compound & space group & system & theory & remark & result \\
\hline
quartz (SiO$_{2}$) & #154 & defect pair of a Zr atom occupying a Si lattice site and a Sn atom occupying a Si lattice site, charge +1, spin 1/2, about C1 symmetry, nucleus: Sn with 4 O at 1.90 to 2.01 Å, part of the defect, 2.01 Å from the atom with the most spin & HSE06 & the isotropic part lacks core polarization & isotropic ¹¹⁹Sn hyperfine coupling a 425 MHz; axial ¹¹⁹Sn hyperfine coupling b (A∥ = a + 2b) 13.5 MHz \\
ScSi(010) slab with one Sn atom substituted at the Si site 5.4 Å below its Sc-terminated surface & - & c shortest, b longest axis (c < a < b) & rev-vdW-DF2 & run without spin, though it may be magnetic & height of Sn above the clean surface's top atoms -5.22 Å; displacement of Sn from the lattice site 0.17 Å; distance from Sn to the nearest Si 2.62 Å; distance from Sn to the nearest Sc 2.80 Å; Bader charge of Sn -1.13 e; largest displacement of a host atom 0.21 Å \\
Cl on O's site in amorphous In-Zn oxide (In:Zn = 1:3) & - & - & DD-PBE0 & a learned potential made the glass; not checked against measurements; some of the neutral vacancies are shallow in r2SCAN, and may ionise in a larger cell & standard deviation over sites of the Fermi level, counted upwards from the conduction band minimum, at which the ion takes two electrons and parts into a neutral O vacancy and a distant ion (charge +1) 0.29 eV \\
initially bare amorphous HfO2, then modified (O replaced by 2 Br: 2.5 per nm²) & - & recoil ejection of HfBr from the surface, kick along the outward normal to the group HfBr as a whole with ligands that it shared with its neighbours, which has 3 Hf-O, 3 Hf-Br and 1 Br-Hf bonds to the surface and whose Hf lies 1.62 Å below the highest atom, 1.19 nm² cell at 0 K, one trajectory after a recoil of 20.29 eV, the departing fragment being the kicked atoms with any ligands that hung on them, less any that have broken away & r2SCAN molecular dynamics & a learned potential made the glass & kinetic energy of the departing fragment along the normal (at 132.77 fs) 3.31 eV; kinetic energy of the departing fragment along the normal (at 168.73 fs) 2.15 eV; kinetic energy of the departing fragment along the normal (at 207.73 fs) 2.07 eV; kinetic energy of the departing fragment along the normal (at 249.72 fs) 1.40 eV \\
gaseous Fe(PF3)3 & - & name: tris(trifluorophosphine)iron & binary-encounter-Bethe (BEB) theory on Hartree-Fock orbitals with an ωB97M-V threshold & not checked against measurements & total electron-impact ionization cross section at 10 eV 0.283 Å²; total electron-impact ionization cross section at 12 eV 0.622 Å²; total electron-impact ionization cross section at 15 eV 1.23 Å²; total electron-impact ionization cross section at 20 eV 2.61 Å² \\
GaN & - & defect pair of a vacancy on the Ga sublattice and an O atom occupying a N lattice site, total magnetization (μB): 2 for q = 0, 1 for q = -1 & HISS & the spin is unsure; such values missed their lab check & relaxation energy (charge 0, from the geometry of charge -1) 0.71 eV; Huang Rhys factor (charge 0, from the geometry of charge -1) 16; effective phonon energy (charge 0, along the 0/-1 configuration coordinate) 38 meV; relaxation energy (charge -1, from the geometry of charge 0) 0.74 eV; Huang Rhys factor (charge -1, from the geometry of charge 0) 16; effective phonon energy (charge -1, along the 0/-1 configuration coordinate) 40 meV \\
precursor complex for the gas-phase BCl$_{3}$ + GeH$_{2}$ → BCl$_{2}$GeH$_{2}$Cl insertion & - & 2S+1 = 1 & PW6B95-D3(BJ)//ωB97X-D3(BJ) & not checked against measurements & enthalpy at 298 K relative to the separated reactants -80.9 kJ/mol \\
clean anatase-phase TiO$_{2}$ (101) & - & band of the Mo-O stretch of O bonded to Mo and two Ti (one mode per cell) at the reacting site after the step MoO2Cl2 → MoO2Cl* + Cl*, computational cell 1.2 nm² in area & rev-vdW-DF2 & the product may have lower forms & mean length of the stretching bonds 1.827 Å \\
a Ga dangling bond (backed by three N) with Ge in place of the Ga near the interface of HfO2 on GaN(0001) & - & 0.7 Å into the GaN from interface 1, the Ga face, (0001), of GaN against HfO2 & HSE06 & one site in one model & net spin moment (charge state 0) 0.00 μB; length of the Ge atom's shortest bond, to N (charge state 0) 2.039 Å; intrinsic atomic orbital (IAO) charge of the Ge atom (charge state 0) 0.64 e \\
InP & - & Os atom occupying an In lattice site, charge-state-specific ground-state geometry & DD-r2SCAN & - & transition level above valence band (+1/0) 1.07 eV; pressure coefficient of the transition level's height above the valence band (+1/0) -10 meV/GPa; pressure coefficient of the transition level's depth below the conduction band (+1/0) 98 meV/GPa \\
monolayer of MoS$_{2}$ to which 1.4 F per nm² have been added & - & recoil ejection of SF2 from the surface, 2.554 eV center-of-mass recoil of SF$_{2}$ along the outward normal, with its S atom 1.35 Å below the highest atom and 3 S-Mo bonds to the substrate, cell area 1.40 nm², T = 0 K, one trajectory & r2SCAN molecular dynamics & may be off, as the trajectory didn't conserve energy well & gain in potential energy (at 24.39 fs) 1.43 eV; gain in potential energy (at 83.23 fs) 2.29 eV; gain in potential energy (at 151.88 fs) 1.89 eV; gain in potential energy (at 204.19 fs) 1.67 eV \\
tetragonal TaAl$_{3}$ & #139 & D0₂₂, uniaxial deformation normal to (110) with the transverse lattice clamped & PBEsol & - & true tensile stress (at 18% tensile strain) 25.7 GPa; true tensile stress (at 21% tensile strain) 26.0 GPa; true tensile stress (at 24% tensile strain) 25.8 GPa; true tensile stress (at 27% tensile strain) 25.2 GPa \\
cubic GaAs & #216 & Fe_Ga at the As-core Lomer edge dislocation, Burgers vector 1/2⟨110⟩, line along ⟨110⟩, glide plane (001), core structure: 5/7 ring, one defect per 16.0 Å of line & HSE06 on r2SCAN geometries & not checked against measurements; the crystal between the cell's cores is strongly sheared & most stable charge state (at the core, Fermi level 47% of the way up the gap) -1 e; most stable charge state (in the bulk, Fermi level 47% of the way up the gap) -1 e; transition level above the bulk valence band (0/-1, in the bulk) 0.36 eV \\
luzonite Ga3AlAs4 & P-43m & Mo on Ga's site, an ordered alloy & HSE06 & - & zero phonon line (hole capture at charge 0) 0.85 eV; relaxation energy (hole capture at charge 0) 0.09 eV; emission peak if radiative (hole capture at charge 0) 0.77 eV; emission width at 300 K (hole capture at charge 0) 0.16 eV \\
substrate-free HfO$_{2}$ film with a thickness of 6 cation layers, cut parallel to the (100) plane of the polar Pca21 crystal & - & polarization axis c, 1×2 in-plane supercell, no surface passivation, 2 Hf replaced by Nd plus 1 O vacancy per 51 Å², substitution in the cation layer nearest the surface & r2SCAN+rVV10 & this method missed its lab check; the doped film is only metastable; includes a lasting rearrangement of the host; the doped film is only metastable with the dopants in the middle; includes a rearrangement of a face with the dopants in the middle & segregation energy from the film's middle (negative if favorable) -1.149 eV per Nd \\
Sn-doped GaN (P63mc, 6.25% of N sites substituted, 2.7×10²¹ cm⁻³) & - & periodic neutral impurities, r2SCAN lattice of the undoped host, spin-orbit coupling neglected & HSE06 on r2SCAN geometries & not checked against measurements & shift on doping of the lowest level into which the valence band edge splits (majority spin) -0.692 eV; spectral weight of the lowest level into which the valence band edge splits (majority spin) 8 %; shift on doping of the second-lowest level into which the valence band edge splits (majority spin) -0.152 eV; spectral weight of the second-lowest level into which the valence band edge splits (majority spin) 64 %; shift on doping of the third-lowest level into which the valence band edge splits (majority spin) 2.961 eV; spectral weight of the third-lowest level into which the valence band edge splits (majority spin) 13 % \\
OH/H-terminated Si(100)-(2×1) (one of each per dimer, all OH on the same side of the dimer row) & - & surface Si atom (bonded to O and 2 Si, and to C of the adsorbate; 1.4 Å below the adsorbate-free surface's top heavy atom) beside reacted CH2 (inserted into a surface Si-Si bond), areal coverage of 0.85 per square nanometer & HSE06 ΔSCF on r2SCAN+rVV10 geometries & the surface is metastable, as it has a lower form; other products may be lower & core-level Si 2p3/2 binding energy (from the vacuum level of the adsorbate-free surface, calibrated to one measured line) 104.80 eV; core-level Si 2p3/2 binding-energy shift (relative to the substrate's own line) 1.12 eV \\
a single S adatom on Os(0001) & - & - & r2SCAN+rVV10 & this method missed its lab check on barriers & hopping diffusion barrier in the easiest direction 0.624 eV \\
cubic ordered Mg$_{0.25}$Zn$_{0.75}$Se & #215 & Cu atom occupying a Zn lattice site, atomically ordered alloy, growth limit most favourable to defect formation, copper and zinc chemical potentials of -0.15 and -1.44 eV, respectively, measured from the elements & r2SCAN with HSE06 band edges & not checked against measurements & formation energy with Fermi level at valence band top (charge +1) 0.36 eV; formation energy with Fermi level at valence band top (charge 0) 0.67 eV; formation energy with Fermi level at valence band top (charge -1) 1.66 eV; formation energy with Fermi level in mid gap 0.34 eV \\
substitutional Ge on the Ti site 4.2 Å below the Si-terminated C49-TiSi$_{2}$(021) surface & - & a < c < b axis convention & BEEF-vdW on rescaled rev-vdW-DF2 geometries & the same calculation in rev-vdW-DF2 missed its lab check on pure metals; the real surface would probably be partly covered by its own adatoms & substitution energy (Ge taken from solid Ge, Ti returned to solid Ti) 4.80 eV \\
monolayer In$_{2}$SeTe$_{2}$ in the α-In$_{2}$Se$_{3}$ structure with atomic sequence Se–In–Te–In–Te from bottom to top & - & polar form with its fourfold metal at the bottom, uniform polarization reversal at fixed lattice, starting from fourfold metal below and sixfold above, s = path length over all atoms & r2SCAN+rVV10 & not checked against measurements; rough, as the gap is nearly or fully closed & energy relative to the start at s = 2.87 Å 14.4 meV per 5-atom cell; energy relative to the start at s = 3.31 Å 31.0 meV per 5-atom cell; energy relative to the start at s = 3.75 Å 40.4 meV per 5-atom cell; energy relative to the start at s = 4.04 Å 39.5 meV per 5-atom cell; energy relative to the start at s = 4.45 Å 30.0 meV per 5-atom cell; energy relative to the start at s = 4.86 Å 18.6 meV per 5-atom cell \\
the gas-phase protolysis VOCl3 + H2O2 → VO(OOH)Cl2 + HCl & - & - & transition-state theory with Eckart tunneling on PW6B95-D3(BJ)//ωB97X-D3(BJ) & the same calculation in ωB97M-V missed its lab check on rates & log10 of the rate constant in cm³ molecule⁻¹ s⁻¹ (100 °C, high-pressure limit) -21.5; log10 of the rate constant in cm³ molecule⁻¹ s⁻¹ (200 °C, high-pressure limit) -20.0; log10 of the rate constant in cm³ molecule⁻¹ s⁻¹ (300 °C, high-pressure limit) -19.0; log10 of the rate constant in cm³ molecule⁻¹ s⁻¹ (400 °C, high-pressure limit) -18.2 \\
bixbyite Y$_{2}$O$_{3}$ & - & Fe atom occupying an Y lattice site, at the Y site with 6 O neighbors (average distance 2.28 Å), spin moment 4 μB in the -1 charge state and 3 μB in the -2 charge state, with the -1 charge state in a metastable structure & r2SCAN & a real capture probably passes through an excited state; such barriers missed their lab check, and real ones can be far lower & classical capture barrier from the configuration-coordinate curves (electron capture at charge -1) 0.12 eV \\
Al7BN8 & Cm & Au on Al's site, an ordered alloy, on the 4b site with 4 N neighbours at a mean 1.90 Å & r2SCAN & - & Bader charge of the Au atom (defect charge +2) 0.88 e; Bader charge of the Au atom (defect charge +1) 0.70 e; Bader charge of the Au atom (defect charge 0) 0.55 e; Bader charge of the Au atom (defect charge -1) 0.20 e; Bader charge of the Au atom (defect charge -2) -0.13 e \\